Computed values

Formula & System & Theory & Remark & Result \\
\hline
the gas-phase dissociative ionization e⁻ + Ru(CO)4(OH2) → Ru(CO)3(OH2)⁺ + CO + 2 e⁻ & - & r²SCAN-D4//ωB97X-D3(BJ) & not checked against measurements & thermodynamic energy threshold E$_{thr}$ at 0 K 8.35 eV \\
interstitial H in amorphous In-Ga oxide (In:Ga = 1:5) & 180-atom sample no. 6, Fermi level at the conduction band minimum, against ½H2 & HSE06 (relaxed in HSE06) & a learned potential made the glass; not checked against measurements & ΔE$_{f}$ of the most stable configuration among the sites, q = +1 -0.73 eV; formation energy at the most stable site in charge state -1 (hydride only at charge -1) 0.59 eV \\